First-principles data

Crystal  Space group  Case  Theory  Remark  Result
HgSnS$_3$  C222$_1$  -  DFT-HSE06  -  theoretical min. direct gap 2.06 eV; theoretical band gap in the presence of spin-orbit coupling 2.05 eV
double perovskite Ba$_2$NiWO$_6$ (111)  -  -  r2SCAN+rVV10  about 1.4 eV more on a face of like energy  CBM depth below vacuum (semi-local functional) 1.51 eV; semi-local DFT ionization potential (IP) 4.55 eV
CaMgTi2O6  R3  interstitial Al  the study of a defect (r2SCAN, against HSE06's band edges)  -  defect formation energy at mid-gap under the most favorable growth conditions -2.34 eV; energy to form the interstitial from its elemental reservoir at a mid-gap Fermi level -3.79 eV
Sr$_2$Ta$_2$O$_7$  Cmcm  -  DFT-r2SCAN  -  compression modulus 141 GPa
Hg$_3$Cd$_8$ReTe$_{12}$  P1  -  r2SCAN+rVV10  -  enthalpy of formation -0.24 eV atom⁻¹
Ca2LaTaO6  P21  -  DFT-r2SCAN  -  enthalpy of formation -3.46 eV atom⁻¹
ferropseudobrookite (FeTi$_2$O$_5$)  -  (110) surface plane, on: cation, u: Fe 1  r2SCAN+U with 1 eV on Fe  with the H2O split  H$_2$O adsorption energy (ΔE$_{ads}$) at a cationic metal or metalloid center -1.04 eV; adsorption energy difference (CO minus H$_2$O) at a metal or metalloid cation site 0.61 eV
Ti$_5$TaC$_5$  C2/m  -  DFT-r2SCAN  -  crystal density 6.45 g/cm³; formation energy with respect to competing phases 26 meV atom⁻¹; cohesive energy per atom 7.25 eV atom⁻¹; density of states at the Fermi level 0.34 per eV per atom